Ir (iridium) in Fm-3m, I trapped at a vacancy
functional: PBEsol on rescaled r2SCAN geometries
remark: not checked against measurements; the small cell strains the interstitial, raising its energy
log10 of the vacancy-to-host-atom ratio at which half of the iodine is trapped at 100 °C: -140.4
log10 of the vacancy-to-host-atom ratio at which half of the iodine is trapped at 400 °C: -78.4
log10 of the vacancy-to-host-atom ratio at which half of the iodine is trapped at 800 °C: -49.7

Al3Sc in Pm-3m, I trapped at a vacancy of Sc
functional: PBEsol on rescaled r2SCAN geometries
remark: not checked against measurements; the small cell strains the interstitial, raising its energy
log10 of the vacancy-to-host-atom ratio at which half of the iodine is trapped at 100 °C: -39.4
log10 of the vacancy-to-host-atom ratio at which half of the iodine is trapped at 400 °C: -22.3
log10 of the vacancy-to-host-atom ratio at which half of the iodine is trapped at 800 °C: -14.4